First-principles data

crystal & symmetry & functional & result \\
\hline
RbLuO$_{2}$ & P6$_{3}$/mmc & an estimate of Ce³⁺'s light (r2SCAN+U ΔSCF and a learned potential's force constants) & estimated ΔE$_{Stokes}$(Ce³⁺) 0.26 eV; estimated bandwidth of each component of the Ce³⁺ emission doublet at 300 K 219 meV \\
Ta$_{2}$WC$_{3}$ & P$\bar{3}$m1 & r²SCAN & volume 10.8 Å³/atom \\